Calculated properties

crystal  system  theory  remark  d_min(Ni_ads-Ru_surf) [Å]
NiCp2 adsorbed on Ru(0001), with a quarter layer of O in hcp hollows (2×2)  coverage 0.99 per nm², intact  rev-vdW-DF2  partly dissociated, with a bond stretched by over 18%  2.46